Compound	Symmetry	Case	Method	Remark	Result	measured
orthorhombic SrCuO2	-	(001) facet, t_film = 4.0 Å	DFT (PBE)	-	ionization energy 4.2 eV	-
KIn2Ga2	#139	neutral point defect K_In, supercell size: 25 atoms	DFT (PBEsol)	-	near-Fermi-level density of states (DOS, window half-width ≈ 0.4 eV) 0.322 states/eV per atom	-
beta-mercury(II) sulfide	#216	point defect Se_S, 1/16 substitution	PET-MAD-S 1.6 (machine-learned potential)	-	energy of substitution 0.0 eV	-
ordered Sn0.75Ge0.25O2	#25	neutral point defect Vac_Sn (site 6 of 6), supercell size: 24 atoms	mBJ	-	net μ_spin per cell 4 μB; largest atomic spin magnetic moment 0.790 μB	-
SnGeSe2	Pmc21	sheet, 1 layer	rev-vdW-DF2	doubtful	electron affinity (EA) 3.9 eV	-
SnGeCr2Te6	-	two-dimensional crystal	DFT (PBEsol)	-	largest atomic spin magnetic moment 2.802 μB	-
Li2HCl	R-3m	(10-10) surface, 4.8 Å film	r2SCAN meta-GGA	-	electron affinity (EA) 1.8 eV	-
Li4NH	I41/a	(110) surface, 3.4 Å film	DFT (PBEsol)	-	ionization energy 2.7 eV	-
monoclinic LiYO2	#14	neutral point defect Li_Y, 32-atom cell, μ_i = μ_i(pure element)	MACE-MPA-0 (machine-learned potential)	-	E_f 7.1 eV	-
θ-aluminum(III) oxide	#12	(100) facet, t_film = 5.8 Å	r2SCAN meta-GGA	-	mean distance to the closest neighbouring atom 1.782 Å; height difference between the highest and lowest nuclei in the film 3.883 Å; separation of the closest pair of atoms 1.764 Å	-
HfPdAl	#216	-	PW91	doubtful	near-Fermi-level density of states (DOS, window half-width ≈ 0.4 eV) 1.117 states/eV per atom	-
indium mononitride	#216	(110) facet, t_film = 10.6 Å	r2SCAN meta-GGA	-	ionization energy 5.3 eV	-
AlB2-type yttrium diboride	-	-	rSCAN	-	near-Fermi-level density of states (DOS, window half-width ≈ 0.4 eV) 0.284 states/eV per atom	-
tantalum monophosphide	#187	(11-20) facet, t_film = 8.3 Å	MACE-MPA-0 (machine-learned potential)	-	surface energy γ 2.0 J m⁻²	-
Pt3Se4Te2	P3m1	sheet, 2 layers	PBE+D3(BJ)	-	cleavage energy 0.8 J m⁻²	-
zinc-blende SiGe	F-43m	(110) surface, 9.9 Å film, hydrogen-capped	DFT (PBE)	-	film thickness t between the outermost non-hydrogen atom centers 7.868 Å; minimum interatomic distance excluding H atoms 2.410 Å	-
CdHg4Se4Te	#44	point defect Sb_Hg (site 4 of 4), 1/12 substitution	PET-OMat-S (machine-learned potential)	-	energy of substitution 0.7 eV	-
BiSb3S3Te3	-	two-dimensional crystal	DFT-LDA	doubtful	ionization energy 5.6 eV	-
hexagonal close-packed zirconium	-	(0001) facet, t_film = 12.9 Å	DFT (PBEsol)	doubtful: it includes the strain energy of another functional's geometry	surface energy γ 1.7 J m⁻²	Zr (α (hcp), P63/mmc): mean surface energy 1.9 J/m²
B3Sb2As	#44	(100) facet, t_film = 7.2 Å	SCAN	doubtful: it includes the strain energy of another functional's geometry	surface energy γ 1.3 J m⁻²	-
BiSb3Te6	-	neutral point defect Vac_Sb (site 2 of 3) in a sheet, supercell size: 20 atoms	AM05	doubtful: the moment doesn't fit the electron count, so bands are partly filled on this k-mesh	net μ_spin per cell 0.864 μB; largest atomic spin magnetic moment 0.258 μB	-
Zr4Pd2O	Fd-3m	neutral H interstitial, 28-atom cell, from the pure elements	SevenNet-l3i5 (machine-learned potential)	-	E_f 1.4 eV	-
Ga2AlBi3	#156	point defect Tl_Al, 1/4 substitution	DFT (PBEsol)	-	near-Fermi-level density of states (DOS, window half-width ≈ 0.4 eV) 0.117 states/eV per atom	-
NiAl2	#71	(001) facet, t_film = 12.0 Å	MACE-MPA-0 (machine-learned potential)	-	surface energy γ 1.3 J m⁻²	-
monoclinic InGaO3	#12	-	HSE06@PBE	-	theoretical energy gap 3.1 eV	band gap 3.3 eV (β-Ga2O3 type, approximate)
Ti4ZnSiC2	#187	neutral point defect Vac_Ti (site 2 of 2), 32-atom cell, μ_i = μ_i(pure element)	optB86b-vdW	doubtful: it includes the strain energy of another functional's geometry	E_f 4.6 eV	-
Ti4AlC2As	#187	-	r2SCAN meta-GGA	-	lattice parameter a 3.125 Å; lattice parameter c 12.88 Å	-
TaNbC	#156	-	DFT (PBE)	-	elastic tensor component C33 463.0 GPa; elastic tensor component C44 109.1 GPa	-
TiSnS2Se2	#6	two-dimensional crystal, 2-layer	DFT-LDA	doubtful	electron work function 6.2 eV	-
BST 50/50	#6	point defect Fe_Ti, 1/8 substitution	HSE06 hybrid DFT	-	theoretical energy separation between the highest filled and lowest empty states 2.402 eV; net μ_spin per cell 2 μB; largest atomic spin magnetic moment 1.763 μB	-
Li2RhPtGa4	#166	neutral point defect C_i, supercell size: 32 atoms	DFT-LDA	-	near-Fermi-level density of states (DOS, window half-width ≈ 0.4 eV) 0.304 states/eV per atom	-
GaAl	Cmmm	(100) surface, 6.1 Å film	DFT (PBEsol)	-	theoretical energy gap 0.0 eV	-